Calculated properties

At the harmonic transition-state theory on RPBE//rev-vdW-DF2 level, the reaction H2O* + O* → 2 OH* on Ir(100) (remark: a lower minimum lies just before the saddle) shows a log10 of the forward rate coefficient in s⁻¹ per surface site at 200 °C, for unit coverages of the reactants of 12.8, a log10 of the forward rate coefficient in s⁻¹ per surface site at 300 °C, for unit coverages of the reactants of 12.4 and a log10 of the forward rate coefficient in s⁻¹ per surface site at 400 °C, for unit coverages of the reactants of 12.2.
According to transition-state theory with Eckart tunneling on CCSD(T)//ωB97X-D3(BJ), the gas-phase silylation Ti(CH3)Cl3 + SiH2Cl2 → Ti(SiHCl2)(CH3)Cl2 + HCl (remark: not checked against measurements; its basis overbinds saddles with such heavy atoms, so the barrier is probably too low) has a log₁₀[k_∞(100 °C)/(cm³ molec⁻¹ s⁻¹)] of -41.9, a log₁₀[k_∞(200 °C)/(cm³ molec⁻¹ s⁻¹)] of -36.3, a log₁₀[k_∞(300 °C)/(cm³ molec⁻¹ s⁻¹)] of -32.6 and a log₁₀[k_∞(400 °C)/(cm³ molec⁻¹ s⁻¹)] of -29.9.